{"compound": "C14H11ClN4O2S", "space_group": "#2", "method": "r2SCAN+rVV10", "nearest neighbours (H–N) [Å]": 1.01, "nearest neighbours (C–H) [Å]": 1.08, "nearest neighbours (C–N) [Å]": 1.31, "nearest neighbours (C–C) [Å]": 1.37, "nearest neighbours (O–S) [Å]": 1.44, "nearest neighbours (C–Cl) [Å]": 1.73}
{"compound": "PuSbO5", "space_group": "#15", "method": "r2SCAN+U", "nearest neighbours (Pu–O) [Å]": 1.92, "nearest neighbours (Sb–O) [Å]": 1.93}
{"compound": "V2CoRh6", "space_group": "#69", "method": "r2SCAN meta-GGA", "nearest neighbours (V–Rh) [Å]": 2.49, "nearest neighbours (Co–Rh) [Å]": 2.57}
{"compound": "CuMgSnS4", "space_group": "Imma", "method": "r2SCAN meta-GGA", "nearest neighbours (Cu–S) [Å]": 2.27, "nearest neighbours (Sn–S) [Å]": 2.53, "nearest neighbours (Mg–S) [Å]": 2.55}
{"compound": "KOH·4H2O", "space_group": "#14", "method": "r2SCAN+rVV10", "nearest neighbours (O–H) [Å]": 0.97, "nearest neighbours (K–O) [Å]": 2.73}
{"compound": "YScMg4", "space_group": "#12", "method": "r2SCAN meta-GGA", "nearest neighbours (Mg–Mg) [Å]": 3.09, "nearest neighbours (Sc–Mg) [Å]": 3.23, "nearest neighbours (Y–Mg) [Å]": 3.30}
{"compound": "AgAu2Bi2", "space_group": "#127", "method": "r2SCAN meta-GGA", "nearest neighbours (Ag–Au) [Å]": 2.86, "nearest neighbours (Au–Bi) [Å]": 2.94}
{"compound": "Sr2Ca3Si7", "space_group": "P-62m", "method": "r2SCAN meta-GGA", "nearest neighbours (Si–Si) [Å]": 2.38, "nearest neighbours (Ca–Si) [Å]": 3.01, "nearest neighbours (Sr–Si) [Å]": 3.35}
{"compound": "Rb2Tl2Te2Se", "space_group": "#12", "method": "r2SCAN+rVV10", "nearest neighbours (Tl–Se) [Å]": 2.74, "nearest neighbours (Tl–Te) [Å]": 3.05, "nearest neighbours (Rb–Se) [Å]": 3.40}
{"compound": "CsK2CdH5", "space_group": "#140", "method": "r2SCAN meta-GGA", "nearest neighbours (Cd–H) [Å]": 1.84, "nearest neighbours (K–H) [Å]": 2.82, "nearest neighbours (Cs–H) [Å]": 3.02}
{"compound": "Mn2CoIr9", "space_group": "P4/mmm", "method": "r2SCAN meta-GGA", "nearest neighbours (Co–Ir) [Å]": 2.67, "nearest neighbours (Ir–Ir) [Å]": 2.67, "nearest neighbours (Mn–Ir) [Å]": 2.69}
{"compound": "Sc3WC3", "space_group": "#63", "method": "r2SCAN meta-GGA", "nearest neighbours (W–C) [Å]": 1.92, "nearest neighbours (Sc–C) [Å]": 2.29}